Calculated properties

According to r2SCAN+rVV10 shifted to the HSE06 gap, the cesium rubidium lanthanum chloride CsRb2LaCl6 (R3, no. 146) has a no(589 nm) of 1.58 and an index of refraction along c at a wavelength of 589 nm of 1.57.
According to r2SCAN+rVV10 shifted to the HSE06 gap, C6H7N3O (C2/c, no. 15) has a n(589 nm) at 31° from c of 1.78, a RI at 589 nm (along b) of 1.81 and an index of refraction at 589 nm along a principal axis tilted 45° from a of 2.10.
At the r2SCAN shifted to the HSE06 gap level, the strontium manganese sulfide SrMn2S4 (Fdd2, no. 43) shows a refractive index na at 589 nm of 3.73, a RI at 589 nm (along b) of 2.32 and an index of refraction along c at a wavelength of 589 nm of 2.78.
At the r2SCAN shifted to the HSE06 gap level, the cesium iridium hydride Cs3Ir2H9 (P63/mmc, no. 194) shows a no(589 nm) of 1.80 and an index of refraction along c at a wavelength of 589 nm of 1.96.
At the r2SCAN+rVV10 shifted to the HSE06 gap level, Ba3BiCl3O3 (Pnma, no. 62) shows a refractive index na at 589 nm of 1.89, a RI at 589 nm (along b) of 1.89 and an index of refraction along c at a wavelength of 589 nm of 1.86.
At the r2SCAN+rVV10 shifted to the HSE06 gap level, the potassium lanthanum uranium sulfide K2La2US6 (C2/m, no. 12) shows a n(589 nm, E ⊥ ab) of 1.98, an index of refraction at 589 nm along a principal axis tilted 12° from a of 2.16 and a refractive index at 589 nm in a direction 12° from the b axis of 2.17.
According to r2SCAN shifted to the HSE06 gap, the thallium bismuth scandium oxide TlBi2ScO6 (R3, no. 146) has a no(589 nm) of 2.46 and an index of refraction along c at a wavelength of 589 nm of 2.34.
At the r2SCAN shifted to the HSE06 gap level, As2Cs2O6Sn (P-3m1, no. 164) shows a no(589 nm) of 1.90 and an index of refraction along c at a wavelength of 589 nm of 1.84.
At the r2SCAN+rVV10 shifted to the HSE06 gap level, At6Fr2Nb (I4/mmm, no. 139) shows a no(589 nm) of 3.45 and an index of refraction along c at a wavelength of 589 nm of 4.40.
At the r2SCAN+U shifted to the HSE06 gap level, FeKNiO8P2 (P21/c, no. 14) shows a n(589 nm) nearly ⊥ bc of 1.72, a RI at 589 nm (along b) of 1.76 and a n(589 nm) at 4° from c of 1.78.
According to r2SCAN+U shifted to the HSE06 gap, the lead bismuth nickel oxide PbBi2NiO6 (R3, no. 146) has a no(589 nm) of 2.59 and an index of refraction along c at a wavelength of 589 nm of 2.50.
According to r2SCAN shifted to the HSE06 gap, the sodium silver selenide NaAgSe (P4/nmm, no. 129) has a no(589 nm) of 2.58 and an index of refraction along c at a wavelength of 589 nm of 2.95.